[rSCAN] LuGa3O6 (space group Cm) (remark: doubtful: it includes the strain energy of another functional's geometry): heat of formation = -2.52 eV/atom
[revPBE] Zn2MgSe3 (space group P3m1) (remark: doubtful: it includes the strain energy of another functional's geometry): heat of formation = -0.84 eV/atom
[MACE-MPA-0 (machine-learned potential)] RhTi5Al6 (space group P4/mmm): heat of formation = -0.51 eV/atom
[rSCAN] Cu2HfSrSb4 (space group P4mm) (remark: doubtful: it includes the strain energy of another functional's geometry): heat of formation = -0.40 eV/atom
[GGA-PBE] HfZrBa2O6 (space group Fm-3m): heat of formation = -3.36 eV/atom
[GGA-PBE] SrNiGe (space group Pnma): heat of formation = -0.52 eV/atom
[optB88-vdW] TiSnSe2Te2 (space group Pm): heat of formation = -0.58 eV/atom
[PBE+D3] K4PbCS (space group R3m) (remark: doubtful: it includes the strain energy of another functional's geometry): heat of formation = -0.07 eV/atom
[GGA-PBE] SiGe15 (space group P3m1) (remark: doubtful: it includes the strain energy of another functional's geometry): heat of formation = 0.05 eV/atom
[GGA-PBE] K5AuCS (space group R3m): heat of formation = 0.00 eV/atom
[PET-OMat-S (machine-learned potential)] BiPd2InSb2 (space group R3m): heat of formation = -0.30 eV/atom
[SevenNet-l3i5 (machine-learned potential)] ScGa2AlO6 (space group R3): heat of formation = -2.51 eV/atom
[GGA-PBEsol] ordered InP0.375As0.625 (space group Pm), Pm order with 42% unlike pairs: heat of formation = -0.19 eV/atom
[GGA-PBEsol] Zr2MoRu3Si3 (space group Amm2): heat of formation = -0.79 eV/atom
[PET-OMAD-S (machine-learned potential)] tantalum carbide (space group P3m1): heat of formation = -0.06 eV/atom; vs lab value: TaC (Fm-3m): formation enthalpy = -144.63 kJ/mol (298 K)
[PET-OMAD-S (machine-learned potential)] Cu3CdS2Se2 (space group P3m1): heat of formation = -0.20 eV/atom
[GGA-PBE] AlTi3HfN3 (space group P-3m1) (remark: doubtful: it includes the strain energy of another functional's geometry): heat of formation = -1.56 eV/atom
[PET-OMAD-S (machine-learned potential)] Hg3Zn5S8 (space group Pm): heat of formation = -0.57 eV/atom
[r²SCAN] CuNb (space group R-3m) (remark: doubtful: it includes the strain energy of another functional's geometry): heat of formation = 0.32 eV/atom
[SevenNet-l3i5+D3(BJ) (machine-learned potential)] AlCu2LaO4 (space group C2/m): heat of formation = -2.03 eV/atom
[GGA-PBE] NiPt3GeSi3 (space group Pm) (remark: doubtful: it includes the strain energy of another functional's geometry): heat of formation = -0.55 eV/atom
[r²SCAN] Ca3GeS (space group Pm-3m) (remark: doubtful: it includes the strain energy of another functional's geometry): heat of formation = -1.08 eV/atom
[r²SCAN] Ir2Pd2GeSi (space group P-6m2): heat of formation = -0.15 eV/atom
[GGA-PBE] MnSb2FeO6 (space group R3): heat of formation = -1.33 eV/atom
[LDA] VSe4 (space group C2/c): heat of formation = -0.41 eV/atom
[PET-OMAD-S (machine-learned potential)] Ge5Si7 (space group Pmm2): heat of formation = 0.01 eV/atom
[SevenNet-0 (machine-learned potential)] double perovskite OsNaBa2O6: heat of formation = -2.03 eV/atom
[LDA] Rb5SeCl3 (space group P-62m): heat of formation = -1.54 eV/atom
[GGA-PBE] VHfO4 (space group Pmc21) (remark: doubtful: it includes the strain energy of another functional's geometry): heat of formation = -2.86 eV/atom
[SevenNet-l3i5 (machine-learned potential)] InCuNi (space group P3m1): heat of formation = -0.02 eV/atom
[revTPSS] NbTaLiRbO6 (space group R3m) (remark: doubtful: it includes the strain energy of another functional's geometry): heat of formation = -2.50 eV/atom
[GGA-PBEsol] TaTiCN (space group P4/mmm): heat of formation = -1.26 eV/atom